C-type Sc2O3 by DFT-r2SCAN -> density 3.85 g cm⁻³, energy relative to the most stable decomposition products -898 meV atom⁻¹, crystal binding energy relative to isolated atoms 7.17 eV atom⁻¹ [measured: density = 3.86 g/cm³ (calculated theoretical (pore-free) density), cohesive energy = 7.07 eV per atom (heats of formation)]
AuCsH2 in P4/mmm by DFT-r2SCAN -> density 5.88 g cm⁻³, energy relative to the most stable decomposition products 5 meV atom⁻¹, crystal binding energy relative to isolated atoms 2.50 eV atom⁻¹
ZnHfPN in R-3m by DFT-r2SCAN -> density 8.07 g cm⁻³, energy relative to the most stable decomposition products 40 meV atom⁻¹, crystal binding energy relative to isolated atoms 5.08 eV atom⁻¹
Hf2Si2TeS in P4mm by r2SCAN+rVV10 -> density 8.29 g cm⁻³, energy relative to the most stable decomposition products 40 meV atom⁻¹, crystal binding energy relative to isolated atoms 5.78 eV atom⁻¹, density of states at the Fermi energy 0.10 per eV per atom
NaCl-type ScP by r2SCAN+rVV10 -> density 3.38 g cm⁻³, energy relative to the most stable decomposition products -273 meV atom⁻¹, crystal binding energy relative to isolated atoms 5.59 eV atom⁻¹, density of states at the Fermi energy 0.10 per eV per atom [measured: density = 3.364 g/cm³ (X-ray), cohesive energy = 1062 kJ/mol (heats of formation)]
ThLi2N2 in P-3m1 by r2SCAN+rVV10 -> density 7.05 g cm⁻³, energy relative to the most stable decomposition products -110 meV atom⁻¹, crystal binding energy relative to isolated atoms 5.08 eV atom⁻¹ [measured: ThLi2N2 (P-3): density = 6.95 g/cm³ (X-ray density)]
ScZrF7 in P21212 by DFT-r2SCAN -> density 3.75 g cm⁻³, energy relative to the most stable decomposition products 21 meV atom⁻¹, crystal binding energy relative to isolated atoms 5.88 eV atom⁻¹
SrSnS2 in P21/c by r2SCAN+rVV10 -> density 4.33 g cm⁻³, energy relative to the most stable decomposition products 34 meV atom⁻¹, crystal binding energy relative to isolated atoms 4.37 eV atom⁻¹
RhSn in Pnma by DFT-r2SCAN -> density 9.82 g cm⁻³, crystal binding energy relative to isolated atoms 4.84 eV atom⁻¹, density of states at the Fermi energy 0.391 per eV per atom
RaRb2H4 in I-42d by DFT-PBEsol -> density 4.43 g cm⁻³
Nd2RhGe6 in Amm2 by DFT-r2SCAN -> density 7.25 g cm⁻³, energy relative to the most stable decomposition products 81 meV atom⁻¹, density of states at the Fermi energy 0.37 per eV per atom
GaScLa in I4/mmm by DFT-PBE -> density 5.26 g cm⁻³, energy relative to the most stable decomposition products 8 meV atom⁻¹, crystal binding energy relative to isolated atoms 4.11 eV atom⁻¹
ZrSiO4 in I41/amd by DFT-r2SCAN -> density 4.63 g cm⁻³, energy relative to the most stable decomposition products -40 meV atom⁻¹, crystal binding energy relative to isolated atoms 7.04 eV atom⁻¹ [measured: density = 4.7 g/cm³ (zircon, 298 K)]
Zr2Sr3O7 in I4/mmm by DFT-r2SCAN -> density 5.16 g cm⁻³, energy relative to the most stable decomposition products 37 meV atom⁻¹, crystal binding energy relative to isolated atoms 6.51 eV atom⁻¹
Ga2CoEr in Cmcm by DFT-r2SCAN -> density 9.14 g cm⁻³, energy relative to the most stable decomposition products 33 meV atom⁻¹, density of states at the Fermi energy 0.77 per eV per atom
Rb3W2Co4As6 in I4/mmm by DFT-r2SCAN -> density 6.78 g cm⁻³, crystal binding energy relative to isolated atoms 3.94 eV atom⁻¹, density of states at the Fermi energy 0.299 per eV per atom
RhKGe in Pnma by DFT-r2SCAN -> density 4.11 g cm⁻³, energy relative to the most stable decomposition products 271 meV atom⁻¹, crystal binding energy relative to isolated atoms 3.60 eV atom⁻¹, density of states at the Fermi energy 0.39 per eV per atom
Y2Th2Ni8H in P-4m2, no spin by DFT-r2SCAN -> density 8.95 g cm⁻³, crystal binding energy relative to isolated atoms 4.93 eV atom⁻¹, density of states at the Fermi energy 0.647 per eV per atom
TaK3S4 in Pnma by r2SCAN+rVV10 -> density 3.09 g cm⁻³, energy relative to the most stable decomposition products -197 meV atom⁻¹, crystal binding energy relative to isolated atoms 4.41 eV atom⁻¹
FeNbAs in Pnma by r2SCAN+rVV10 -> density 8.73 g cm⁻³, energy relative to the most stable decomposition products 133 meV atom⁻¹, crystal binding energy relative to isolated atoms 5.33 eV atom⁻¹, density of states at the Fermi energy 0.57 per eV per atom
SnPbAu in P63mc by r2SCAN+rVV10 -> density 9.69 g cm⁻³, energy relative to the most stable decomposition products 122 meV atom⁻¹, crystal binding energy relative to isolated atoms 3.43 eV atom⁻¹, density of states at the Fermi energy 0.39 per eV per atom
AlRh2Mg2 in I4/mmm by DFT-r2SCAN -> density 6.09 g cm⁻³, energy relative to the most stable decomposition products -1 meV atom⁻¹, crystal binding energy relative to isolated atoms 4.32 eV atom⁻¹, density of states at the Fermi energy 0.19 per eV per atom
Ca2FeO3Cl in P4/nmm by r2SCAN+U+rVV10 -> density 3.67 g cm⁻³, energy relative to the most stable decomposition products 1 meV atom⁻¹
AgCl in P63/mmc by r2SCAN+rVV10 -> density 5.66 g cm⁻³, energy relative to the most stable decomposition products 9 meV atom⁻¹, crystal binding energy relative to isolated atoms 2.91 eV atom⁻¹ [measured: AgCl (Fm-3m): density = 5.56 g/cm³ (single crystal, 293 K), cohesive energy = 533.3 kJ/mol (298 K)]
InAlS2 in C2/c by r2SCAN+rVV10 -> density 3.60 g cm⁻³, energy relative to the most stable decomposition products 62 meV atom⁻¹, crystal binding energy relative to isolated atoms 4.08 eV atom⁻¹
Ca2GeB2O7 in P-421m by DFT-r2SCAN -> density 3.76 g cm⁻³, energy relative to the most stable decomposition products -16 meV atom⁻¹, crystal binding energy relative to isolated atoms 6.14 eV atom⁻¹
ScNiP in Pnma by DFT-r2SCAN -> density 5.39 g cm⁻³, crystal binding energy relative to isolated atoms 5.30 eV atom⁻¹, density of states at the Fermi energy 0.05 per eV per atom
cubic CdO2 in Pa-3 by r2SCAN+rVV10 -> density 6.47 g cm⁻³, energy relative to the most stable decomposition products 176 meV atom⁻¹, crystal binding energy relative to isolated atoms 3.06 eV atom⁻¹
SnPbF6 in R-3 by DFT-r2SCAN -> density 6.78 g cm⁻³, crystal binding energy relative to isolated atoms 4.10 eV atom⁻¹
KSb4O6I in P6/mmm by r2SCAN+rVV10 -> density 4.67 g cm⁻³, crystal binding energy relative to isolated atoms 3.98 eV atom⁻¹
TaLi3S4 in I-42m by r2SCAN+rVV10 -> density 3.29 g cm⁻³, energy relative to the most stable decomposition products 116 meV atom⁻¹, crystal binding energy relative to isolated atoms 4.47 eV atom⁻¹
Sc3Cu4Ge4 in Immm by DFT-r2SCAN -> density 6.53 g cm⁻³, energy relative to the most stable decomposition products -39 meV atom⁻¹, crystal binding energy relative to isolated atoms 4.54 eV atom⁻¹, density of states at the Fermi energy 0.20 per eV per atom